First-principles data

We ran DFT-PBEsol on monoclinic Ir2Ni2SiGe3 (space group Pm) (+1% isotropic strain within the (001) plane) and found that its longest Ge bond length in the first coordination shell is 2.864 Å and its strain component in the direction normal to (001) is -1.057 %. We ran DFT (LDA) on monoclinic Mn2P2O7 (space group P21/c) (remark: not the ground state) and found that its hole eff. mass (directional harmonic avg.) is 1.639 m₀ and its largest local magnetic moment (spin contribution) is 4.461 μB. When rhombohedral lead bismuth tin oxide (PbBi2SnO6) (space group R3) is calculated with DFT (LDA), the Debye temperature ΘD from the average sound velocity is 180.0 K. We ran PET-OMat-S (machine-learned potential) on MgSiN2 (space group P3m1) and found that its ΔEf is -0.88 eV/atom. When monoclinic AuB3O6 (space group C2) is calculated with DFT-PBEsol, the density of states N(E) averaged over approximately EF ± 0.2 eV is 0.161 states/eV per atom. When trigonal zirconium tungsten nitride (ZrW2N3) (space group P-3m1) is calculated with DFT-PBEsol, the ρ_calc is 13.14 g/cc, the ⟨dNN⟩ is 2.159 Å, the cell parameter a is 3.085 Å, the cell length c is 7.678 Å and the average distance from the W site to its 6 nearest neighbors is 2.176 Å. We ran DFT-PBE on tetragonal Fe4Co3Pt intermetallic (space group P4/mmm) (keeping the Fe4Co3Ni lattice) and found that its density of states N(E) averaged over approximately EF ± 0.2 eV is 0.933 states/eV per atom, its spin polarisation in the vicinity of the Fermi level is -70.91 % and its largest local magnetic moment (spin contribution) is 2.694 μB. When tetragonal lead iron bismuth oxide (Pb2FeBiO6) (space group P4/mmm) (keeping the Pb2FeNbO6 lattice) is calculated with DFT-PBEsol, the density of states N(E) averaged over approximately EF ± 0.2 eV is 0.347 states/eV per atom, the spin polarisation in the vicinity of the Fermi level is -59.55 % and the largest local magnetic moment (spin contribution) is 2.862 μB. When CuPt-ordered GaAlAs2 is calculated with DFT-PBE, the cell parameter a is 4.060 Å, the cell length c is 19.88 Å, the ρ_calc is 4.328 g/cc, the ⟨dNN⟩ is 2.484 Å, the smallest first-neighbour distance of gallium is 2.489 Å and the longest Ga bond length in the first coordination shell is 2.492 Å. We ran PBE+U on AgMnOsO4 (space group P4122) and found that its ΔEf is -1.25 eV/atom. We ran EAM (force field) on monoclinic FeCo2Pt intermetallic (space group P2/m) and found that its GH is 48.62 GPa, its aggregate Young's modulus Y (VRH) is 134.0 GPa, its Poisson's ratio νH in the Hill approximation is 0.378, its isotropic aggregate VP is 4.379 km/s, its polycrystalline transverse sound velocity is 1.940 km/s and its Debye temperature ΘD from the average sound velocity is 285.9 K. When Ag4In (space group P-6m2) is calculated with DFT-PBEsol, the density of states N(E) averaged over approximately EF ± 0.2 eV is 0.249 states/eV per atom. When hexagonal WMoCo6 intermetallic (space group P-6m2) (under 20 GPa) is calculated with LAK (remark: doubtful), the density of states N(E) averaged over approximately EF ± 0.2 eV is 0.472 states/eV per atom, the spin polarisation in the vicinity of the Fermi level is 28.17 % and the largest local magnetic moment (spin contribution) is 0.963 μB. When monoclinic indium aluminum nitride (InAl3N4) (space group Cm) is calculated with PET-MAD-S 1.6 (machine-learned potential), the V/N is 11.6 Å^3/atom. We ran PBEsol+U on cubic magnesium aluminum tantalum oxide (Mg2AlTaO6) (space group Fm-3m) and found that its computed minimum direct band gap is 1.665 eV. When monoclinic GaAl2N2As (space group Cm) is calculated with DFT-PBEsol, the ρ_calc is 4.467 g/cc, the ⟨dNN⟩ is 2.004 Å, the cell parameter a is 14.94 Å, the lattice constant b is 3.357 Å, the cell length c is 6.927 Å and the angle β between the conventional lattice vectors a and c is 104.0 °.